Ga₃AsSb₂ in P3m1, trigonal, 8 GPa | HISS+SOC | calculated lowest direct bandgap 0.419 eV
MgScAu₂ in P4/mmm, tetragonal | SOGGA | calculated E_gap 0.00 eV
HfSn₂Te₆ in P3̄m1, trigonal, (0001) biaxial strain, ε = +1% | r2SCAN+D3(BJ) | length of lattice vector a 4.104 Å | c-axis length 20.05 Å | volumetric mass density 6.709 g cm⁻³ | mean distance to the closest neighbouring atom 2.934 Å | smallest first-neighbour distance of tellurium 2.909 Å | distance from tellurium to the furthest atom in its first coordination sphere 2.948 Å
TiTe₂S in P2₁/m, monoclinic | mBEEF (remark: doubtful: it includes the strain energy of another functional's geometry) | ΔEf -0.68 eV atom⁻¹